1. 4H-SiC, boron interstitial (B_i): DD-RSH-CAM minimum B–C interatomic distance in charge state -1 1.45 angstrom